Calculated properties

- bare Mo(110) versus methylated amorphous SiO2 (a model of SiOCH), with 2.8 Si-CH3 and 1.4 OH per nm², initial uptake of bis(ethylcyclopentadienyl)ruthenium after the inhibitor bis(dimethylamino)dimethylsilane (100 Pa; a layer with a one-molecule gap in each cell wherever it stays, which leaves SiOCH with none), precursor at 10 Pa: transition-state theory on rev-vdW-DF2//r2SCAN+rVV10 (no better than guessing on published processes) (remark: this method missed its lab check on sticking probabilities; first steps on ideal surfaces, not a film's selectivity; one patch of a glass that a learned potential made; the limits are for a further step that takes 1 s or no time; the slab may have a lower form; this approach missed its lab check on selectivity; uptake on Mo(110) may be too high; uptake on SiOCH may be too high) lower limit of log10 of the uptake rate on Mo(110) over that on SiOCH (150 °C) 19.1, upper limit of log10 of the uptake rate on Mo(110) over that on SiOCH (150 °C) 22.0